gaseous WO2Cl⁺, singlet, cation of: chlorodioxotungsten by ωB97X-D3(BJ) -> W-O distance (center to ligand) 1.665 Å, W-Cl distance 2.191 Å, Cl-W-O angle 107 degrees, O-W-O angle 105 degrees
gaseous WOF4(AsH3)⁺, doublet, cation of: (arsine)tetrafluorooxotungsten by ωB97X-D3(BJ) -> W-O distance 1.657 Å, shortest W-F distance (center to ligand) 1.825 Å, longest W-F distance (center to ligand) 1.911 Å, W-As distance 3.904 Å, smallest As-W-F angle 37 degrees, largest As-W-F angle 129 degrees
gaseous WOCl4(NCMe)⁻, doublet, in loosely held pieces, anion of: (acetonitrile)tetrachlorooxotungsten by ωB97X-D3(BJ) -> W-O distance 1.671 Å, shortest W-Cl distance 2.354 Å, W-N distance 6.280 Å
the second intermediate in the aqueous cleavage of the W-O bond of WO2(OH)-OWO2OH (a cluster model of WO3) by acetic acid, 3 further explicit waters, etchant at 1 mol/L, a path on which the metal first binds the new group; at this point: with the bond whole and a new group other than water on the metal by B3LYP-D4/C-PCM -> W-O distance (bond to the leaving group) 2.253 Å
gas-phase reaction WOF₄ + HCOOH → WO(HCOO)F₃ + HF by ωB97X-D3(BJ) -> W-O distance (new bond in the first product) 2.04 Å, W-O Mayer bond order (new bond in the first product) 1.05, Hirshfeld charge on the W in the first product 0.93 e, H-F distance (new bond in the second product) 0.93 Å, H-F Mayer bond order (new bond in the second product) 0.97
gaseous WO2H⁺, singlet, cation of: hydridodioxotungsten by ωB97X-D3(BJ) -> W-O distance (center to ligand) 1.659 Å, W-H distance 1.686 Å, H-W-O angle 96 degrees, O-W-O angle 103 degrees
gaseous WOS⁺, doublet, cation of: oxosulfidotungsten by ωB97X-D3(BJ) -> W-O distance 1.656 Å, W-S distance 2.066 Å, O-W-S angle 104 degrees
transition state in the aqueous cleavage of the W-O bond of WO2(OH)-OWO2OH (a cluster model of WO3) by OH⁻, 3 further explicit waters, etchant at 1 mol/L, hydrolysis; at this point: W-O breaks by B3LYP-D4/C-PCM -> W-O distance (bond to the leaving group) 2.848 Å, magnitude of the imaginary frequency 54 cm-1
gaseous W(OMe)4⁺, doublet, cation of: tetramethoxotungsten by ωB97X-D3(BJ) -> W-O distance (center to ligand) 1.823 Å, smallest O-W-O angle 98 degrees, largest O-W-O angle 134 degrees
gaseous WOCl2⁻, doublet, anion of: dichlorooxotungsten by ωB97X-D3(BJ) -> W-O distance 1.689 Å, W-Cl distance (center to ligand) 2.326 Å, Cl-W-Cl angle 127 degrees, Cl-W-O angle 117 degrees
gaseous WOS2⁺, doublet, rearranged, cation of: oxodisulfidotungsten by ωB97X-D3(BJ) -> W-O distance 1.658 Å, shortest W-S distance 2.242 Å
third transition state in the aqueous cleavage of the W-O bond of WO2(OH)-OWO2OH (a cluster model of WO3) by F⁻, 3 further explicit waters, etchant at 1 mol/L, a path on which the metal first binds the new group; at this point: W-O breaks by B3LYP-D4/C-PCM -> W-O distance (bond to the leaving group) 3.249 Å, magnitude of the imaginary frequency 61 cm-1